DFT results

Calculations on an O atom (bonded to 3 Ga and 1 Zn at 1.85 to 2.25 Å) in amorphous Ga-Zn oxide (Ga:Zn = 1:1) (defect-free, quenched sample 4) with r²SCAN (remark: such values missed their lab check; a learned potential made the glass) yield a C_Q (e²qQ/h) of ¹⁷O of 3.72 MHz and an asymmetry parameter of the nuclear quadrupole interaction of 0.75.